GaCu3Se4 [No. 121] by r2SCAN => absorption cross section per unit volume of a small sphere in water from 400 to 700 nm 8.4 μm²/μm³, absorption cross section per unit volume of a small sphere in water from 700 to 1350 nm 34 μm²/μm³